First-principles data

InGaZnO4 (amorphous), O atom (neighbours Ga at 1.83 Å (which has 4 O), Ga at 1.85 Å (3 O), Zn at 2.09 Å (5 O); 3.67 Å from the defect) at an O vacancy (charge +1; the missing O was bonded to 1 In and 3 Ga; nearest metals Ga at 2.0 Å, Ga at 2.3 Å, Ga at 2.4 Å, In at 2.5 Å and Ga at 3.7 Å) by HSE06 on r²SCAN geometries (remark: a learned potential made the glass; it may ionize in a larger cell; this form is never the stable one in HSE06) -> net s spin on the atom (in its PAW sphere) 0.006 electrons, net p spin on the atom (in its PAW sphere) 0.041 electrons
gallium zinc oxide (amorphous, 2 Ga per 1 Zn), O atom (neighbours Ga at 1.80 Å (which has 4 O), Ga at 1.89 Å (3 O), Zn at 1.95 Å (4 O); 2.62 Å from the defect) at an O vacancy (charge +1; the missing O was bonded to 3 Ga; nearest metals Ga at 1.7 Å, Ga at 2.4 Å, Zn at 3.3 Å, Zn at 3.4 Å and Ga at 3.5 Å) by LAK on r²SCAN geometries (remark: a learned potential made the glass; this form is never the stable one in HSE06) -> net s spin on the atom (in its PAW sphere) 0.007 electrons, net p spin on the atom (in its PAW sphere) 0.069 electrons
gallium zinc oxide (amorphous, 5 Ga per 1 Zn), Ga atom (neighbours O at 1.86, 1.92, 1.92, 2.04 and 2.13 Å; nearest metal Ga at 3.01 Å; 4.83 Å from the defect) at an O vacancy holding two H (charge +1; as H2; the missing O was bonded to 3 Ga; nearest metals Ga at 1.7 Å, Ga at 2.6 Å, Ga at 2.8 Å, Ga at 2.9 Å and Ga at 3.4 Å) by HSE06 on r²SCAN geometries (remark: a learned potential made the glass; this form is never the stable one in HSE06) -> net s spin on the atom (in its PAW sphere) 0.003 electrons, net p spin on the atom (in its PAW sphere) 0.002 electrons, net d spin on the atom (in its PAW sphere) 0.001 electrons
indium zinc oxide (amorphous, 1 In per 5 Zn), O atom (neighbours Zn at 1.91 Å (which has 4 O), Zn at 1.92 Å (4 O), Zn at 1.92 Å (4 O); 2.51 Å from the defect) with the most spin in its sphere at interstitial H (charge 0; as H on metal; nearest metals Zn at 1.7 Å, Zn at 1.8 Å, Zn at 2.1 Å, Zn at 3.0 Å and Zn at 3.1 Å) by LAK on r²SCAN geometries (remark: a learned potential made the glass; the structure isn't a minimum in HSE06; this form is never the stable one in HSE06) -> net s spin on the atom (in its PAW sphere) 0.003 electrons, net p spin on the atom (in its PAW sphere) 0.140 electrons